Q: What does r²SCAN on HSE06 geometries give for N on O's site next to N on O's site in HfO2 (Pca21) (charge -1, spin 1/2, on the O site with 3 Hf at a mean 2.10 Å and the O site with 4 Hf at a mean 2.18 Å, about C1 symmetry, nucleus: O with 3 Hf at 2.05 to 2.13 Å, 2.81 Å from the atom with the most spin) (remark: this charge is never the stable one; the electron may be partly the host's own)?
A: The ¹⁷O NQCC is 1.80 MHz and the Voronoi spin population of the atom is 0.024 electrons.

Q: What does PBEsol on HSE06 geometries give for the complex formed by an aluminum-for-silicon substitution and an oxygen-site vacancy in hafnon (hafnium(IV) silicate) (charge 0, spin 1/2, about Cs symmetry, nucleus: O with 1 Si at 1.65 Å and 2 Hf at 2.15 to 2.24 Å, 3.85 Å from the atom with the most spin) (remark: the sign means little, as η is near 1)?
A: The ¹⁷O NQCC is 3.23 MHz.

Task: estimate the r²SCAN on HSE06 geometries result for the complex formed by a fluorine-for-oxygen substitution and a germanium-for-zirconium substitution in monoclinic zirconium oxide (P2₁/c) (charge 0, spin 1/2, on the O site with 3 Zr at a mean 2.09 Å, about C1 symmetry, nucleus: O with 1 Ge at 1.83 Å and 2 Zr at 2.07 to 2.17 Å, 1.83 Å from the atom with the most spin) (remark: this charge is never the stable one).
Answer: ¹⁷O NQCC -3.83 MHz and Voronoi spin population of the atom 0.067 electrons

Task: estimate the r²SCAN on HSE06 geometries result for the complex formed by a carbon-for-oxygen substitution and a carbon-for-oxygen substitution in alpha-aluminium oxide (charge -1, spin 1/2, about C1 symmetry, nucleus: O with 4 Al at 1.87 to 1.93 Å, 2.81 Å from the atom with the most spin).
Answer: ¹⁷O NQCC 2.12 MHz and Voronoi spin population of the atom 0.017 electrons